{"compound": "Sr6La3Ga2GeV6O27", "space_group": "P-31m", "system": "(11-20) surface", "method": "DFT (r2SCAN)", "surface energy [J/m2]": 1.08}
{"compound": "La2Si2ON4", "space_group": "P21", "system": "(20-1) surface", "method": "DFT-PBEsol", "surface energy [J/m2]": 1.15}
{"compound": "Li₂Ti₄O₉(101̄3) slab", "space_group": "P3c1, #158", "method": "DFT (r2SCAN)", "surface energy [J/m2]": 1.10}
{"compound": "ThCuPSe(112̄0) slab", "space_group": "P3m1, #156", "method": "DFT (r2SCAN)", "surface energy [J/m2]": 0.89}